Computed values

c-hafnia | DFT-PBE (remark: doubtful: it includes the strain energy of another functional's geometry) | ΔE relative to Pca21 64.53 meV atom⁻¹
anatase-type zirconium dioxide in I4_1/amd | DFT-PBE (remark: doubtful: it includes the strain energy of another functional's geometry) | ΔE relative to Pca21 -20.63 meV atom⁻¹
rhombohedral In2PAs in R3m | PET-MAD-S 1.6 (machine-learned potential) | ΔE relative to Pca21 -130.5 meV atom⁻¹